DFT results

Task: estimate the HSE06 ΔSCF on r²SCAN geometries result for Sb on Ge's site next to Si on Ge's site in diamond-cubic Ge (Fd-3m) (at the measured lattice, charge +1, atom: Ge with 3 Ge at 2.44 to 2.45 Å and 1 Sb at 2.63 Å, 2.6 Å from the defect) (remark: such values missed their lab check; one k-point can split like atoms by about 0.3 eV).
Answer: Ge 2p binding energy shift with respect to the pristine bulk 0.45 eV